First-principles data

Sr₂MnNbO₆ (No. 87) was studied in r2SCAN+U, where its energy above hull (E_hull) equals 9 meV per atom and its ρ equals 5.56 g cm⁻³.
Within r2SCAN+U, RbPu₂F₇ (No. 65) is found to have a net spin moment of 0.00 μB/atom.
Within r2SCAN, YbTi₂Al₂₀ (No. 227) (remark: metallic, and in good metals electrons carry most of the heat) is found to have a K/G of 1.51, a longitudinal wave velocity of 7.08 km s⁻¹, a transverse speed of sound of 4.20 km s⁻¹, a vm of 4.65 km s⁻¹, a θD of 541 K and a theoretical minimum κL of 1.3 W m⁻¹ K⁻¹.
Within r2SCAN, Sr₂NdCu₂GaO₇ (No. 46) is found to have a Néel temperature excluding 4f moments of 200 K, a mean-field transition temperature TMF without 4f moments of 356 K, a Curie-Weiss temperature ΘCW (4f moments not included) of -317 K, an energy span of the magnon dispersion of 413 meV and a spin-wave velocity vsw (maximum) of 130 km s⁻¹.
Within r2SCAN, NiAgAl2 (P4/mmm) is found to have a bare conduction-electron plasma energy Ep of 7.23 eV, a smallest principal value of unscreened ħω_p of 7.09 eV, a lowest plasmon excitation energy of 16.43 eV, a localized surface plasmon resonance quality factor −ε1/ε2 at 633 nm of 0.20, a fraction of incident sunlight absorbed by an opaque specimen of 36 % and a luminous transmittance of a 10 nm thick film of 25 %.
Na₅NpTe₄ (No. 71) was studied in r2SCAN+rVV10, where its ΔHf equals -1.13 eV per atom.
Within r2SCAN, Ta₆MoFe₅ (No. 65) is found to have a calculated E_gap with SO coupling of 0.00 eV.
Within r2SCAN+rVV10, Sr₄BiP₂ (No. 122) is found to have a CIELAB lightness L* of 57, a CIELAB red-green coordinate a* of -4, a b* value of -16 and a CIELAB chroma of 16.